| Formula | Case | Method | Average bond distance between Hf and the phosphoryl O of the ligand [Å] | Mean hafnium–oxygen distance for inner-sphere water ligands [Å] | Count of donated hydrogen bonds to outer-sphere water | H-bond count with outer waters (solute as acceptor) |
|---|---|---|---|---|---|---|
| [Hf(H2PO4)2(H2O)6]²⁺ complex in water | dodecahedral, singlet, ligand bound by 2 phosphoryl O, protonated at phosphoryl O ×4; ligand, in any protonation state: phosphate | B3LYP-D4/C-PCM with 12 explicit outer waters | 2.082 | 2.271 | 13 | 4 |